Computed values

Calculations on oxygen interstitial close to the SiO₂/Si₃N₄ interface (1.9 Å into the amorphous SiO2 from interface 1, bonded to 2 Si at charge +2, bonded to 2 Si at charge -2) with HSE06 (remark: one site in one model; a metastable level; includes a wider rearrangement of the stack; this method missed its lab check) yield an ε(-1/-2) − E_VBM, a-Si₃N₄ of 1.17 eV, an E_CBM(a-Si₃N₄) − ε(-1/-2) of 3.28 eV, an ε(-1/-2) − E_VBM, a-SiO₂ of 3.58 eV and an E_CBM(a-SiO₂) − ε(-1/-2) of 3.90 eV.